* (101) Ir1 Ta1 surface [Pmma, orthorhombic], outermost layer Ir, subsurface Ta: DFT (r2SCAN) half the trace of the surface stress tensor (tensile positive) 1.7 N/m
* (30-1) Cd2 Se1 Te3 Zn2 surface [C2, monoclinic], outermost layer ZnTe, subsurface Cd2TeSe: r2SCAN+rVV10 half the trace of the surface stress tensor (tensile positive) 0.3 N/m
* (101) Co2 Ge2 Sr1 surface [I4/mmm, tetragonal], outermost layer Ge, subsurface Co: DFT (r2SCAN) half the trace of the surface stress tensor (tensile positive) 0.0 N/m
* (001) Sb1 Sm1 Te1 surface [P4/nmm, tetragonal], outermost layer Te, subsurface Sm: r2SCAN+rVV10 half the trace of the surface stress tensor (tensile positive) 1.9 N/m
* (101) Fe5 Ga2 Si1 surface [I4/mmm, tetragonal], outermost layer half a plane of Fe, subsurface half a plane of Si, half a plane of Fe and Ga: DFT (r2SCAN) half the trace of the surface stress tensor (tensile positive) 1.3 N/m
* Pd5AuGe [P4/mmm], (112) surface, ending in 2 Pd over PdAuGe: DFT (r2SCAN) half the trace of the surface stress tensor (tensile positive) 2.1 N/m
* (110) antiperovskite Yb3SnO surface, outermost layer half a plane of YbSnO, subsurface 2 Yb: DFT (r2SCAN) half the trace of the surface stress tensor (tensile positive) 0.9 N/m
* (101) Ni2 Si2 Zr1 surface [I4/mmm, tetragonal], outermost layer half a plane of Zr, subsurface Ni: DFT (r2SCAN) half the trace of the surface stress tensor (tensile positive) 0.8 N/m
* (110) full-Heusler Ni2TiSn surface, outermost layer Ni2TiSn, subsurface Ni2TiSn: DFT (r2SCAN) half the trace of the surface stress tensor (tensile positive) 3.3 N/m
* Nb2C [P-3m1], (10-10) surface, ending in Nb over C: DFT (r2SCAN) half the trace of the surface stress tensor (tensile positive) 2.9 N/m
* (10-10) Ga3 Zr5 surface [P6_3/mcm, hexagonal], outermost layer Ga, subsurface Zr: DFT (r2SCAN) half the trace of the surface stress tensor (tensile positive) 2.8 N/m
* (21-30) WZ indium(III) arsenide surface, outermost layer InAs, subsurface InAs: r2SCAN+rVV10 half the trace of the surface stress tensor (tensile positive) 0.4 N/m
* (110) Zr(C2O4)(OH)2 surface [C2/c, monoclinic], outermost layer O, subsurface CH: DFT (r2SCAN) half the trace of the surface stress tensor (tensile positive) -0.8 N/m
* (100) Cu1 F1 Se1 Sr1 surface [P4/nmm, tetragonal], outermost layer Cu1 F1 Se1 Sr1, subsurface Cu1 F1 Se1 Sr1: DFT (r2SCAN) half the trace of the surface stress tensor (tensile positive) 0.0 N/m
* (100) N2 Ta1 Ti1 surface [P4/mmm, tetragonal], outermost layer half a plane of TaN, subsurface TiN: DFT (r2SCAN) half the trace of the surface stress tensor (tensile positive) 3.2 N/m
* (001) Eu1 K1 Na1 Nb1 O5 surface [P4/nmm, tetragonal], outermost layer half a plane of K, subsurface O: DFT (r2SCAN) half the trace of the surface stress tensor (tensile positive) 0.0 N/m